MACE-MPA-0 (machine-learned potential) run on ScInAl2N4 (Cmmm) (remark: without LO-TO splitting) finished: maximum zone-center phonon frequency (no LO-TO splitting) = 688 1/cm
PET-MAD-S 1.6 (machine-learned potential) run on Pd3Ga2 (P-3m1) finished: volume = 15.7 Å3/atom